HSE06 ΔSCF on r2SCAN+rVV10 geometries gives a C atom (in C2H5; bonded to 2 H and C, and to Si of the surface) of reacted AlEt3 (split into C4H10Al (on O) and C2H5 (on Si)) on am-SiO2 with a surface concentration of 4.1 Si-CH3 moieties per nm² (surface coverage 0.69 nm⁻²) (remark: its lab check passed, but had no case like this; one small patch, and a learned potential made the glass; other products may be lower) a core-level C 1s binding energy (from the vacuum level of the adsorbate-free surface, calibrated to one measured line) of 289.46 eV.